Computed values

formula, space group, system, theory, remark, result
diamond-cubic Ge, #227, pair made of boron at a substitutional site and carbon at a substitutional site (B(Ge)–C(Ge)), hybrid DFT (HSE06), -, net spin moment (charge -1) 0 μB
monoclinic HfO2, #14, niobium substitutional on hafnium (Nb(Hf)), hybrid DFT (HSE06), -, net spin moment (charge +1) 0 μB; net spin moment (charge 0) 1 μB; net spin moment (charge -1) 2 μB
zinc-blende GaP, F-43m, vacancy of Ga next to a vacancy of P, hybrid DFT (HSE06), the host may rearrange around v_Ga–v_P(-4), net spin moment (charge -4) 0 μB
tetragonal ZrSiO4, #141, pair made of the silicon vacancy and an interstitial hydrogen atom (V(Si)–H(i)), hybrid DFT (HSE06), -, net spin moment (charge -3) 0 μB
zinc-blende Si0.5Ge0.5, -, "pair made of a carbon substitutional on silicon and a carbon substitutional on silicon (C(Si)–C(Si)), ordered alloy structure", hybrid DFT (HSE06), C_Si–C_Si can rearrange into a lower defect, net spin moment (charge 0) 0 μB
monoclinic ordered Hf0.5Zr0.5O2, #7, "pair made of a magnesium substitutional on hafnium and a titanium substitutional on hafnium (Mg(Hf)–Ti(Hf)), ordered alloy structure", hybrid DFT (HSE06), -, net spin moment (charge 0) 0 μB; net spin moment (charge -2) 0 μB; net spin moment (charge -3) 1 μB; net spin moment (charge -4) 2 μB
α-Al2O3, -, fluorine substitutional on oxygen (F(O)), hybrid DFT (HSE06), -, net spin moment (charge +1) 0 μB; net spin moment (charge -1) 0 μB
4H-SiC, P63mc, interstitial F, hybrid DFT (HSE06), -, net spin moment (charge +1) 0 μB; net spin moment (charge -1) 0 μB
wurtzite AlN, #186, pair made of a boron substitutional on aluminum and an oxygen substitutional on nitrogen (B(Al)–O(N)), hybrid DFT (HSE06), -, net spin moment (charge +1) 0 μB; net spin moment (charge 0) 1 μB; net spin moment (charge -1) 0 μB
monoclinic ZrO2, -, pair made of a chlorine substitutional on oxygen and an yttrium substitutional on zirconium (Cl(O)–Y(Zr)), hybrid DFT (HSE06), the host may rearrange around Cl_O–Y_Zr(+2), net spin moment (charge +2) 0 μB
Si-I, -, silver at a substitutional site (Ag(Si)), hybrid DFT (HSE06), another spin is within 0.1 eV, net spin moment (charge +1) 2 μB; net spin moment (charge -1) 2 μB
rhombohedral LaAlO3, R-3c, Mg on Al's site next to a vacancy of La, hybrid DFT (HSE06), the host may rearrange around Mg_Al–v_La(+1); a lower state of Mg_Al–v_La(+1) may be missing, net spin moment (charge +1) 1 μB
zinc-blende GaAs, -, pair made of a silicon substitutional on gallium and a tellurium substitutional on arsenic (Si(Ga)–Te(As)), hybrid DFT (HSE06), -, net spin moment (charge +2) 0 μB; net spin moment (charge 0) 0 μB
alpha-quartz SiO2, -, pair made of a gallium substitutional on silicon and a nitrogen substitutional on oxygen (Ga(Si)–N(O)), hybrid DFT (HSE06), the host may rearrange around Ga_Si–N_O(+3); Ga_Si–N_O(+3) may not be converged, net spin moment (charge +3) 1 μB
beta-Si3N4, -, tin substitutional on silicon (Sn(Si)), hybrid DFT (HSE06), -, net spin moment (charge 0) 0 μB; net spin moment (charge -2) 0 μB
cubic CdTe, -, pair made of a silver substitutional on cadmium and a phosphorus substitutional on tellurium (Ag(Cd)–P(Te)), hybrid DFT (HSE06), the host may rearrange around Ag_Cd–P_Te(0), net spin moment (charge 0) 0 μB